## InGaZnO4 in the amorphous state, O atom (bonded to 1 In and 2 Zn; 3.00 Å from the defect) at interstitial H (charge +1; as a hydroxyl; nearest metals Zn at 2.5 Å, Ga at 2.5 Å, In at 2.6 Å, In at 3.4 Å and In at 3.4 Å)
HSE06 on r²SCAN geometries results
remark: such values missed their lab check; a learned potential made the glass
quadrupole coupling C_Q of ¹⁷O: 4.74 MHz

## amorphous oxide with a metal composition of In:Ga:Zn = 2:2:1, O atom (bonded to 3 In; 2.62 Å from the defect) at interstitial H (charge -1; as H on metal; nearest metals In at 1.9 Å, In at 1.9 Å, Zn at 3.0 Å, Ga at 3.3 Å and In at 3.4 Å)
DFT-r2SCAN results
remark: such values missed their lab check; a learned potential made the glass; usually not the lowest form at this charge
quadrupole coupling C_Q of ¹⁷O: 4.85 MHz
field-gradient asymmetry η: 0.35